Calculated properties

HNMe2 adsorbed on hydroxylated α-Al2O3(1-102), with 4.1 terminal OH and 4.1 bridging OH per nm² (non-dissociative adsorption, θ = 0.82 nm⁻²) was studied in rev-vdW-DF2//r²SCAN+rVV10 (remark: not checked against measurements), where its adsorption energy (negative if bound) equals -1.44 eV.